[r2SCAN meta-GGA] Mo2PdPt3 (space group #25): average Mo Bader charge = 1.04 e, average Pd Bader charge = -0.30 e, average Pt Bader charge = -0.59 e
[r2SCAN+rVV10] Rb2PdS2 (space group Immm): average Rb Bader charge = 0.78 e, average Pd Bader charge = 0.22 e, average S Bader charge = -0.89 e
[r2SCAN meta-GGA] RaSiO2(OH)2 (space group #14): average Ra Bader charge = 1.72 e, average H Bader charge = 0.62 e, average Si Bader charge = 3.30 e, average O Bader charge = -1.56 e
[r2SCAN meta-GGA] ScBe13 (space group Fm-3c): average Sc Bader charge = 1.58 e, average Be Bader charge = -0.12 e
[r2SCAN meta-GGA] La3RhIn3Si2 (space group #189): average La Bader charge = 1.38 e, average Rh Bader charge = -1.21 e, average In Bader charge = -0.06 e, average Si Bader charge = -1.38 e
[r2SCAN meta-GGA] Cu4Au4Al3 (space group #139): average Cu Bader charge = -0.05 e, average Au Bader charge = -1.38 e, average Al Bader charge = 1.91 e
[r2SCAN meta-GGA] Sc2Co3Al (space group #166): average Sc Bader charge = 1.46 e, average Co Bader charge = -1.24 e, average Al Bader charge = 0.80 e
[r2SCAN+rVV10] germanium monoselenide (space group #87): average Ge Bader charge = 0.66 e, average Se Bader charge = -0.66 e
[r2SCAN meta-GGA] Mg3Pd3Ga2 (space group #63): average Mg Bader charge = 1.58 e, average Pd Bader charge = -1.54 e, average Ga Bader charge = -0.06 e
[r2SCAN+rVV10] C18H14BrN (space group #1): average C Bader charge = 0.03 e, average H Bader charge = 0.07 e, average N Bader charge = -1.31 e, average Br Bader charge = -0.10 e
[r2SCAN meta-GGA] RbHfTiN3 (space group #63): average Rb Bader charge = 0.73 e, average Hf Bader charge = 2.33 e, average Ti Bader charge = 2.03 e, average N Bader charge = -1.70 e
[r2SCAN meta-GGA] PrBe13 (space group #226): average Pr Bader charge = 1.37 e, average Be Bader charge = -0.11 e
[r2SCAN meta-GGA] Sc4CoGa3 (space group #123): average Sc Bader charge = 1.41 e, average Co Bader charge = -1.53 e, average Ga Bader charge = -1.37 e
[r2SCAN meta-GGA] layered hexagonal MgMoN2: average Mg Bader charge = 1.72 e, average Mo Bader charge = 1.71 e, average N Bader charge = -1.72 e
[r2SCAN meta-GGA] MgTi5Co6 (space group Immm): average Mg Bader charge = 1.56 e, average Ti Bader charge = 1.32 e, average Co Bader charge = -1.36 e
[r2SCAN meta-GGA] Er3CuSiS7 (space group #173): average Er Bader charge = 1.99 e, average Cu Bader charge = 0.37 e, average Si Bader charge = 2.71 e, average S Bader charge = -1.29 e
[r2SCAN+U] LiPbPuO5 (space group #15): average Li Bader charge = 0.91 e, average Pb Bader charge = 1.49 e, average Pu Bader charge = 2.77 e, average O Bader charge = -1.03 e
[r2SCAN meta-GGA] TaPdPtCu (space group #119): average Ta Bader charge = 1.60 e, average Pd Bader charge = -0.52 e, average Pt Bader charge = -1.06 e, average Cu Bader charge = -0.02 e
[r2SCAN meta-GGA] Na5SnAs3 (space group #14): average Na Bader charge = 0.81 e, average Sn Bader charge = 0.64 e, average As Bader charge = -1.57 e
[r2SCAN meta-GGA] Sc3CoGa2 (space group #62): average Sc Bader charge = 1.44 e, average Co Bader charge = -1.23 e, average Ga Bader charge = -1.55 e
[r2SCAN meta-GGA] Mg2PtSi2 (space group #12): average Mg Bader charge = 1.62 e, average Pt Bader charge = -2.35 e, average Si Bader charge = -0.45 e
[r2SCAN meta-GGA] Ti2MnRu (space group Fm-3m): average Ti Bader charge = 1.29 e, average Mn Bader charge = -0.68 e, average Ru Bader charge = -1.90 e
[r2SCAN meta-GGA] SrAg3Zn (space group #194): average Sr Bader charge = 1.41 e, average Ag Bader charge = -0.52 e, average Zn Bader charge = 0.15 e
[r2SCAN+rVV10] Cd3SnBr8 (space group #166): average Cd Bader charge = 1.08 e, average Sn Bader charge = 1.18 e, average Br Bader charge = -0.55 e